First-principles data

formula  space group  system  theory  remark  result
orthorhombic lithium metasilicate(110) surface  Cmc2$_{1}$, No. 36  14.0 Å film  r2SCAN+D3(BJ)  -  calculated E$_{g}$ 5.00 eV
Hf6VZn5  Cmmm  -  r²SCAN  -  net spin moment 0.15 μB/atom
rhombohedral CoPt$_{2}$Cu$_{2}$  R$\bar{3}$m, No. 166  -  r²SCAN  -  minimum optical phonon frequency ω$_{min}$ at the Γ point (imaginary modes negative) 51.14 cm⁻¹
tetragonal YScIn$_{2}$N$_{4}$(110) surface  P4mm, No. 99  9.4 Å film  HSE12s  -  valence band maximum below the vacuum level 4.26 eV
hexagonal Ba$_{4}$Mg$_{2}$RhCu  P$\bar{6}$m2, No. 187  neutral rhodium antisite on the magnesium site (next to 3 Rh), 32-atom cell, from the pure elements  PBEsol  doubtful  defect formation enthalpy ΔH$_{f}$ 0.31 eV
La4PdZn  P4/mcc  (101) surface, 4.7 Å film  HSE06  doubtful: it includes the strain energy of another functional's geometry  surface energy per unit area 0.70 J m-2
monoclinic CaLaCuTe$_{3}$(110) surface  P2$_{1}$/m, No. 11  7.7 Å film  HSE06  -  calculated min. direct gap 1.983 eV
tetragonal NbW$_{3}$Mo$_{2}$  P4/mmm, No. 123  neutral tungsten vacancy (next to 4 Mo and 4 W), 24-atom cell  HISS  -  density of states N(E) averaged over approximately E$_{F}$ ± 0.4 eV 0.454 states/eV per atom
L21 ScPd$_{2}$Al(110) surface  -  8.9 Å film  r²SCAN  -  work function φ 3.99 eV
monoclinic LiBa$_{2}$ReN$_{4}$  P2$_{1}$/m, No. 11  lead on the barium site (4-fold site), 1 in 8  PBEsol  -  calculated maximum bandgap in the neighbourhood of the Fermi energy 1.939 eV; calculated energy gap between occupied and unoccupied states 1.939 eV
tetragonal BaRh$_{2}$Ge$_{2}$(101) surface  I4/mmm, No. 139  3.9 Å film  HISS  -  work function φ 4.34 eV
tetragonal BaPdGa$_{6}$  P4/mmm, No. 123  -  r²SCAN  -  lattice parameter along the a axis 4.471 Å; unit-cell edge length c 8.080 Å